DFT results

crystal, space group, case, theory, remark, ⁸⁹Y isotropic hyperfine coupling constant [MHz], anisotropic ⁸⁹Y hyperfine parameter b (A∥ = a + 2b) [MHz]
cubic yttrium sesquioxide, Ia-3, "Al_{Y}–Zr_{Y} center, charge 0, spin 1/2, on the Y site with 6 O at a mean 2.28 Å and the Y site with 6 O at a mean 2.28 Å, about C1 symmetry, nucleus: Y with 6 O at 2.22 to 2.46 Å, 3.79 Å from the atom with the most spin", HSE06, "hardly checked against measurements for such a metal; the orbital term is left out, and may be large; the isotropic part lacks core polarization", -44.4, -4.24
monoclinic hafnium(IV) oxide, -, "C_{O}–Y_{Hf} center, charge 0, spin 1/2, on the O site with 3 Hf at a mean 2.08 Å, about C1 symmetry, nucleus: Y with 6 O at 2.16 to 2.35 Å and 1 C at 2.83 Å, part of the defect, 2.83 Å from the atom with the most spin", HSE06, the isotropic part lacks core polarization, 1.96, -0.20